BP (#216), Sn substituting for B at the (111) coherent twin boundary, a rotation twin, charge +1 | r2SCAN (VASP) (remark: not checked against measurements; uncertain by about 0.005 eV from the potential step across the fault) | dopant segregation energy at the site closest to the fault plane, taken from the side of the polar fault with the lower dopant energy, negative values meaning segregation is favored -0.154 eV